Q: What does r2SCAN meta-GGA give for YRhGe₂ in Immm?
A: The volume is 19 Å^3/atom.